Simulation summary

RPBE gives BC8 silicon a bulk modulus of 80 GPa. As measured, it has a bulk modulus of 117 GPa (Si-III (bc8), pressure derivative fixed at 5, compression).
EAM (force field) predicts that trigonal CoPtNi (space group P3m1) has a bulk modulus of 187 GPa.